Calculated properties

With HSE, we obtain for Li2TlMnCl6 in P-1, #2 a theoretical Eg^dir of 1.28 eV and a theoretical band gap with SOC of 1.12 eV.